Q: What does DFT-LDA give for the neutral gold vacancy (V_Au) in NiAuCu₂Zn₄ [R3̄m, rhombohedral] (32-atom cell, from the pure elements) (remark: doubtful: it includes the strain energy of another functional's geometry)?
A: The E_f is 1.18 eV.